Computed values

| Crystal | Case | Method | Remark | Net Ru growth per cycle (100 °C) [atoms/nm²] |
|---|---|---|---|---|
| Ru thermal ALD on the Ru(0001) surface with Ru(acac)3 as the precursor and B2H6 as the co-reactant | doses: 10 Pa for 2 s then 100 Pa for 10 s, with 5 s purges, acac: acetylacetonate | a mean-field microkinetic model on optB88-vdW//rev-vdW-DF2 (worse than guessing on published processes) | this model missed its lab check; the model has no sink for the precursor's carbon, so any that stays limits growth; no growth of Ru, with solid B13C2 favoured; that may be false, as this functional puts deposition too far uphill | 0.00 |